reaction WClBr3(g) → WClBr2(g) + Br(g) | B2GP-PLYP-D3(BJ)//ωB97X-D3(BJ) (remark: not checked against measurements) | BDE(0 K) 3.43 eV